When Zr substituting for Nb (4-fold site) in Nb3S in C2 (1 in 24) is calculated with vdW-DF-C09, the density of states within about 0.4 eV of the Fermi level is 0.672 states/eV per atom. When a neutral Hf vacancy in HfNbMn2 in Fm-3m (32-atom cell) is calculated with r²SCAN, the density of states within about 0.4 eV of the Fermi level is 0.726 states/eV per atom, the spin polarisation near the Fermi level is -48.68 %, the net spin moment of the cell is 10.11 μB and the largest spin moment on one atom is 1.845 μB. When a neutral Rh vacancy (14-fold site) in CrRh4Ga3 in R-3m (32-atom cell) is calculated with vdW-DF2, the density of states within about 0.4 eV of the Fermi level is 0.570 states/eV per atom, the spin polarisation near the Fermi level is 42.44 %, the net spin moment of the cell is 12.72 μB and the largest spin moment on one atom is 3.040 μB. We ran r2SCAN+rVV10 on In_Mg in rhombohedral Zn2AuY4Mg in #166 (1/4 substitution) and found that its density of states within about 0.4 eV of the Fermi level is 0.673 states/eV per atom. When As substituting for P (next to 3 Ir and 6 Mg) in MgIrP in P-62m (5.56% As) is calculated with optPBE-vdW, the density of states within about 0.4 eV of the Fermi level is 0.269 states/eV per atom. We ran r2SCAN+SOC on V_In^0 in cubic InLa7 in #225 (periodic cell with 32 atoms) and found that its density of states within about 0.4 eV of the Fermi level is 1.317 states/eV per atom. We ran optB86b-vdW on Cd_Al (site 1 of 4) in trigonal Al4Mo3Ti5N4 in #156 (dopant: Cd, 25%) and found that its density of states within about 0.4 eV of the Fermi level is 0.606 states/eV per atom. When rhombohedral AlZnPdBa in #160 is calculated with optB88-vdW, the density of states within about 0.4 eV of the Fermi level is 0.725 states/eV per atom. We ran GAM on W substituting for V in VAgGa in P4/nmm (1 in 8) and found that its density of states within about 0.4 eV of the Fermi level is 0.497 states/eV per atom. When Hf3TiSe5Te3 in P3m1 is calculated with r2SCAN+D3(BJ), the density of states within about 0.4 eV of the Fermi level is 0.256 states/eV per atom. We ran r²SCAN on tetragonal Al2Rh4FeMn in #123 and found that its density of states within about 0.4 eV of the Fermi level is 0.186 states/eV per atom, its spin polarisation near the Fermi level is 50.79 % and its largest spin moment on one atom is 3.925 μB. When Ba_i^0 in tetragonal Zn4Au3MgBa2 in #115 (periodic cell with 30 atoms) is calculated with r²SCAN, the density of states within about 0.4 eV of the Fermi level is 0.494 states/eV per atom.